{"formula": "GaIn4P2As3", "sg": "Imm2", "xc": "DFT-r2SCAN", "lowest zone-centre optic mode frequency (negative when imaginary) [1/cm]": 46.46}